Simulation summary

The reaction Hf* + 4 F* + 3 HNMe2(g) → Hf vacancy + HfF(NMe2)3(g) + 3 HF(g) at a top Hf atom (originally bonded to 6 F) on HfOF2 (amorphous) (1.39 nm² cell) was studied in RPBE//r2SCAN+rVV10 (remark: r2SCAN+rVV10 missed its lab check on which materials etch; one site of one small amorphous model), where its overall reaction energy per atom removed equals 4.52 eV.

The reaction Al* + 3 F* + CH3COOH(g) → Al vacancy + AlF2(CH3COO)(g) + HF(g) at a top Al atom (originally bonded to 3 F and 3 O) on fluorine-passivated α-Al2O3(0001) with 10.2 fluorine atoms per nm² (in a rebuilt form of the surface, 1.37 nm² cell) was studied in rev-vdW-DF2//r2SCAN+rVV10 (remark: r2SCAN+rVV10 missed its lab check on which materials etch; the surface has many rebuilt forms, and lower ones may exist), where its overall reaction energy per atom removed equals 3.67 eV.

Within r2SCAN+rVV10, the reaction Al* + 3 F* + 2 pyridine(g) → Al vacancy + AlF3(py)2(g) (py = pyridine) at a top Al atom (originally bonded to 5 F) on amorphous AlF3 (1.39 nm² cell) (remark: not checked against measurements; one site of one small amorphous model) is found to have an overall reaction energy per atom removed of 1.49 eV.

The reaction Hf* + 4 F* + 2 PEt3(g) → Hf vacancy + HfF4(PEt3)2(g) at a top Hf atom (originally bonded to 6 F; already out on the surface, 6.3 Å from its lattice site) on HfO2(-111) (monoclinic, fluorinated surface, 18.3 F/nm²) (in a rebuilt form of the surface, 1.31 nm² cell) was studied in RPBE//r2SCAN+rVV10 (remark: not checked against measurements; the surface has many rebuilt forms, and lower ones may exist; the surface is metastable, as it has a lower form), where its overall reaction energy per atom removed equals 0.21 eV.